Calculated properties

[r2SCAN+rVV10] Cu₂BeSnTe₄ in I-4, #82, for T = 600 K: third-order force as a percentage of the second-order force for classical thermal displacements = 29, percent 4-phonon contribution to τ⁻¹ of heat-carrying phonons = 24, coherence contribution to lattice thermal conductivity in percent = 2